[r²SCAN] SnGe5N8 (No. 82): calculated largest eigenvalue gap in the neighborhood of the Fermi level = 1.781 eV, calculated HOMO-LUMO gap = 1.781 eV
[r²SCAN] Ge2Si (No. 5), point defect Al_Si (next to 2 Ge and 2 Si), substituted fraction x = 1/16: calculated largest eigenvalue gap in the neighborhood of the Fermi level = 1.009 eV, calculated HOMO-LUMO gap = 0.000 eV